DFT results

TaNbCS$_{2}$ (P3m1, No. 156) by r2SCAN+rVV10 -> V$_{zz}$ at the Ta nucleus -7.27 ×10²¹ V/m², quadrupole asymmetry parameter for tantalum 0.00, absolute value of the nuclear quadrupole coupling constant of tantalum 557 MHz, position of the highest-frequency peak in the tantalum NQR spectrum 119 MHz, V$_{zz}$ at the Nb nucleus -3.18 ×10²¹ V/m², quadrupole asymmetry parameter for niobium 0.00